Q: What does DFT-r2SCAN give for Mg$_3$Mn$_2$Ti$_5$N$_{10}$ [P2$_1$/m, no. 11]?
A: The cell volume per atom is 9.6 Å^3/atom.

Q: What does DFT-r2SCAN give for the (112) surface of Cu3Al [I4/mmm] (slab: large)?
A: The E$_{ads}$ of H$_2$O (r2SCAN) is -0.41 eV.

Task: estimate the DFT-r2SCAN result for Fe$_5$Sn$_7$ [I4mm, no. 107].
Answer: net spin moment 0.00 μB per atom

Q: What does DFT-r2SCAN give for Ca$_3$Al$_2$Hf$_2$SiO$_{12}$ [I4$_1$22, no. 98]?
A: The theoretical band gap is 5.36 eV.